Calculated properties

1. Fr2CdH4 (I4/mmm), +1.8% shear strain between [001] and [110]: DFT (PBEsol) calculated minimum direct band gap 1.567 eV
2. MnRh2Al3 (P4/mmm), +1.5% biaxial strain in the (001) plane, other dimensions held: DFT (r2SCAN) minimum optical phonon frequency ω_min at the Γ point (imaginary modes negative) 112.0 1/cm
3. OsPt5 (Cmmm): DFT (r2SCAN) minimum optical phonon frequency ω_min at the Γ point (imaginary modes negative) 93.32 1/cm
4. Hf2Zr2S3Se5 (P3m1), +1.5% biaxial strain in the (0001) plane: r2SCAN+D3(BJ) calculated Eg 0.82 eV
5. SrYSi4 (I-4m2), on the lattice of SrYAl4: optB88-vdW N(E) within ~0.2 eV of EF 0.438 states/eV per atom
6. Ti3InN (Pm-3m), +1.5% uniaxial strain along [001]: DFT (PBEsol) (remark: without LO-TO splitting) highest phonon wavenumber at q = 0 (without LO–TO splitting) 616 1/cm
7. GeSi3C3Sn (Cm), +1% biaxial strain in the (010) plane, other dimensions held: DFT (r2SCAN) energy relative to the unstrained structure 3.104 meV/atom, avg. in-plane stress (+ = tension) 3.632 GPa
8. NaGaAsH (P3m1): DFT (PBEsol) (remark: doubtful: two programs disagree under PBEsol) hole effective mass (harmonic mean over directions) 0.162 m_0